Simulation summary

Compound  Case  Theory  Remark  Stable charge with the Fermi level at the VBM of amorphous InGa3Zn2O8 [e]
near-interfacial V_O defect with one S atom added, a-HfO2 on a-InGa3Zn2O8  0.7 angstroms inside the InGa3Zn2O8 (amorphous) from interface 1  DFT (r2SCAN)  one site in one model; shallow levels aren't counted; includes a wider rearrangement of the stack; a more oxidized form may be more stable  6